| Formula | Space group | Case | Method | Remark | Result |
|---|---|---|---|---|---|
| Si2H2Cl4 | P21/c | - | HSE06+D3(BJ) | - | theoretical band gap 5.78 eV |
| K₂GeBr₄ | No. 139 | - | DFT-LDA | - | hole mass (harmonic mean over directions) 0.140 m_e |
| In₃GaV₄O₁₆ | No. 5 | - | HSEsol | - | theoretical band gap 3.06 eV |
| LaNd₂SnO | No. 123 | biaxially strained by +2% in the (001) plane, cell otherwise fixed | DFT (PBEsol) | doubtful: the cells may be in different spin or electronic states, so their differences needn't come from the stated change | magnetic moment 1.61 μB per atom |